Computed values

With HSE06, we obtain for the (10-10) surface of Fe2Co in P-3m1 (3.4 Å film) a theoretical VBM–CBM gap of 0.0 eV. Experimentally, GeSe (orthorhombic, Pnma) has a density of 5.52 g/cm³. With r²SCAN, we obtain for GeSe in P6_3/mmc a cell parameter a of 3.841 Å, a c-axis lattice parameter of 7.058 Å, a density of 5.582 g/cc, a mean distance to the closest neighbouring atom of 2.834 Å and an avg. distance from Ge to its 6 NNs of 2.834 Å. With r²SCAN, we obtain for calcium iridium oxide (Ca2IrO4) in Cmmm a cell parameter a of 6.763 Å, a b of 9.108 Å and a c-axis lattice parameter of 3.243 Å. With r2SCAN+D3(BJ), we obtain for a chlorine-on-sulfur substitution in KN2O2SF5 in P2_1/m (1 in 4) a substitution energy E_sub of 8.1 eV. With PBEsol, we obtain for an antimony-on-molybdenum substitution in ordered W0.5Mo0.5O2 in C2/m (1 in 6) a substitution energy E_sub of 3.9 eV. Calculations on a (010) slab of CoCu3 intermetallic in C2/m (6.1 Å film) with WC yield a total magnetic moment per atom of 0.4 μB per atom. With PBEsol+DMFT, we obtain for ScMnGe in P4/nmm a largest screened d-shell local moment in the paramagnetic phase of 2.298 μB and a highest instantaneous on-site magnetic moment of the d electrons of 2.832 μB. Calculations on a sodium-on-lithium substitution in Sr2LiSiO4F in P2_1/m (1 in 4) with B1WC yield a theoretical largest spacing between adjacent energy levels near the Fermi level of 6.225 eV and a theoretical HOMO-LUMO gap of 6.225 eV.